DFT (r2SCAN) gives Hf2ZrCo3 (Cmmm) a density of states at the Fermi level of 0.43 per eV per atom.

DFT (r2SCAN) gives PdGeIrO6 (P-31c, No. 163) a saturation magnetisation μ_0M_s of 0.13 T and a spin polarisation P(EF) of -98 %.

DFT (r2SCAN) predicts that LiSi (I41/a) has a density of states at the Fermi level of 0.008 per eV per atom.

r2SCAN+rVV10 predicts that Y2LaCaTe4 (P2/m, No. 10) has a volume-specific absorption cross-section σ_abs/V of a small sphere in H₂O (400–700 nm) of 15 μm²/μm³ and a volume-specific absorption cross-section σ_abs/V of a small sphere in H₂O (700–1350 nm) of 26 μm²/μm³.

DFT (r2SCAN) predicts that TiMnPt2 (Pmmm) has an absolute value of the spin moment μS at the Ti site (SOC included) of 0.33 μB and an absolute value of the spin moment μS at the Mn site (SOC included) of 3.93 μB.

DFT (r2SCAN) predicts that Eu2(C2O4)(HPO3)2·4H2O (P-1) has a shortest H–O bond length of 0.97 Å, a shortest C–O bond length of 1.25 Å, a shortest H–P bond length of 1.40 Å, a shortest P–O bond length of 1.52 Å and a shortest Eu–O bond length of 2.34 Å.

r2SCAN+U predicts that SnCrO4 (C2/m, No. 12) has a Curie temperature TC of 89 K, a MFA critical temperature Tc of 218 K, a Curie–Weiss θ of 218 K, an energy width of the spin-wave spectrum of 110 meV, a magnon stiffness of 58 meV Å² and a micromagnetic exchange stiffness of 0.72 pJ/m.

DFT (r2SCAN) gives SnSrGeO5 (C2/c, No. 15) (remark: elastically unstable) an elastic constant C11 of 178 GPa, an elastic constant C12 of 70.4 GPa, an elastic constant C13 of 59.7 GPa, an elastic constant C22 of 269 GPa, an elastic constant C23 of 85.6 GPa and an elastic constant C33 of 203 GPa.

r2SCAN+rVV10 predicts that C28H24O4 (P-1, No. 2) has an average Bader volume per C atom of 10.2 Å^3, an average Bader volume per H atom of 6.4 Å^3 and an average Bader volume per O atom of 16.5 Å^3.

hybrid DFT (HSE06) gives ZnCd2AgF8 (P-1, No. 2) a largest absolute integrated magnetization in any Ag atomic sphere of 0.64 μB.

r2SCAN shifted to the HSE06 gap gives disodium sulfate (Cmcm, No. 63) a refractive index in the long-wavelength limit of 1.52, an optical dielectric constant of 2.31, an index of refraction at 589 nm of 1.53, a static electronic birefringence of 0.005, an optical birefringence at 589 nm of 0.005 and an Abbe number of 85. In the lab, Na2SO4 (Fddd) shows a refractive index of 1.485 (at 589 nm). In the lab, Na2SO4 (thenardite, Fddd) shows a size of the birefringence of 0.013.

r2SCAN+rVV10 shifted to the HSE06 gap gives Al2CaTe4 (P4/nbm, No. 125) a calculated optical absorption onset relative to Eg of 0.84 eV, a direct absorption onset at α = 10 μm⁻¹ of 3.29 eV, an optical absorption coefficient for vertical transitions at a wavelength of 589 nm of 0.079 per μm and a theoretical maximum power conversion efficiency of a 0.5 μm thick solar cell from direct absorption of 7.1 %.